First-principles data

| compound | symmetry | method | result |
|---|---|---|---|
| In1 Mg4 Pt5 | P4/mmm, tetragonal | r2SCAN | spectral reflectance R(λ) at 450 nm 56 %; spectral reflectance R(λ) at 550 nm 56 %; spectral reflectance R(λ) at 633 nm 62 %; spectral reflectance R(λ) at 650 nm 63 % |
| BiCoF5 | C2/c | r2SCAN+U | energy above hull (E_hull) 65 meV atom⁻¹; mass density 5.51 g/cc; formation energy with SOC -2.362 eV atom⁻¹ |
| N8 Na4 U3 Zn1 | R-3m, rhombohedral | r2SCAN | elastic shear modulus 20.8 GPa; elastic modulus 58.5 GPa; Poisson's ratio (μ) 0.40; mass density 7.26 g/cc; bulk modulus of elasticity 88.3 GPa; universal elastic anisotropy (AU) 39 |
| Cs1 F1 Rb2 Te1 | P4/mmm, tetragonal | r2SCAN+rVV10 shifted to the HSE06 gap | direct absorption edge (α = 1 μm⁻¹) 3.09 eV; computed absorption edge offset above Eg 0.13 eV; direct absorption edge (α = 10 μm⁻¹) 3.68 eV; direct absorption coefficient at 589 nm 0.00 per μm; ideal solar cell efficiency for a 0.5 μm thick absorber with direct absorption only 4.0 % |
| TaNbZn | Cmme | r2SCAN | ε2 at 3 eV excluding the intraband (Drude) term 18; ε2 at 5 eV excluding the intraband (Drude) term 12 |
| Br5 Cs1 K2 Mg1 | Immm, orthorhombic | r2SCAN + spin-orbit coupling | r2SCAN band gap with spin-orbit coupling 4.60 eV |
| B2 Ba2 Ca1 O6 | C2/m, monoclinic | r2SCAN | hole effective mass along the b axis 1.7 m_0; hole effective mass at 3 degrees from the crystallographic a direction 3.8 m_0; hole effective mass at 3° from the c* axis 30 m_0 |
| B1 Sc6 Sn2 | Fm-3m, cubic | r2SCAN | ε2 at 3 eV excluding the intraband (Drude) term 12; ε2 at 5 eV excluding the intraband (Drude) term 11 |